Computed values

ordered InP0.25As0.75 in Cmm2, +3.6% biaxial strain parallel to (100), zero out-of-plane strain | GGA-PBE | strain energy per atom 25.69 meV atom⁻¹ | average in-plane stress (tensile positive) 3.690 GPa
Mg2Cd2Te3Se in C2, under biaxial strain of -0.5% in the (001) plane | GGA-PBEsol | largest Se–ligand distance in the first coordination shell 2.667 Å | lattice strain Δd/d0 of the (001) planes 0.596 %
L12 Pt3Sn | GGA-PBEsol | a-axis lattice constant 4.007 Å | density ρ 18.18 g/cm³ | mean nearest-neighbour distance 2.833 Å; vs measured: a = 3.998 Å (Cu3Au type (L1_2), from Sn-rich two-phase alloys, X-ray diffraction)
W2Mo2S7Se, freestanding sheet | GGA-PBE | electron effective mass m* 0.42 m_0
Hf3Si3N8 in Pm, on the lattice of Ge3Si3N8 | GGA-PBE | mean nearest-neighbour distance 1.778 Å | average nearest-neighbor distance at the 4-coordinate Hf site 2.001 Å
NaAgAl2S4 in C2/m, under 1 GPa pressure | PET-OMAD-S+D3(BJ) (machine-learned potential) | volume per atom 16.5 A^3/atom
FeNiP2S6 in C2 | HSE | net spin moment 0.20 μB per atom
BiSb3Se3Te3, freestanding sheet, uniaxial strain of +1% in the sheet plane, transverse to the shortest primitive vector | HSE06@PBE (remark: doubtful) | electron affinity 4.50 eV